Calculations on a Ga atom (bonded to 4 O at 1.80 to 1.89 Å) (the higher in coupling of 2 such) in amorphous In-Ga oxide (In:Ga = 1:1) (defect-free, quenched sample 4) with LAK on r²SCAN geometries (remark: such values missed their lab check; a learned potential made the glass) yield a quadrupole coupling C_Q of ⁷¹Ga of -14.0 MHz. With HSE, we obtain for polar orthorhombic (Pca21) HfO2 with Gd on 6.25% of the cation sites and Nb on 6.25% of the cation sites (stress-free, one quasi-random Hf28Gd2Nb2O64 cell) (remark: not checked against measurements) a Hill bulk modulus of 207 GPa and a Hill shear modulus of 111 GPa. Calculations on a Ga atom (bonded to 4 O; 3.05 Å from the defect) at interstitial H (charge +1; as a hydroxyl; nearest metals In at 2.6 Å, In at 2.6 Å, In at 3.0 Å, Ga at 3.0 Å and Zn at 3.3 Å) in amorphous InGaZnO4 of low density (4.75 g/cm³) with HSE06 on r²SCAN geometries (remark: such values missed their lab check; a learned potential made the glass) yield a quadrupole coupling C_Q of ⁷¹Ga of 17.5 MHz. Calculations on a neutral Ru atom interacting with a neutral Pd atom in vacuum (lowest electronic state found, relative to the separate atoms) with scalar-relativistic MP2 (remark: not checked against measurements) yield an interaction energy (0.4 Å apart) of 5561.8 eV, an interaction energy (0.45 Å apart) of 3952.2 eV, an interaction energy (0.5 Å apart) of 2906.3 eV, an interaction energy (0.6 Å apart) of 1659.6 eV, an interaction energy (0.7 Å apart) of 964.9 eV and an interaction energy (0.8 Å apart) of 554.8 eV.